First-principles data

Formula; Space group; Theory; Calculated minimum direct band gap [eV]
TcClF₃; No. 116; HSE06; 3.02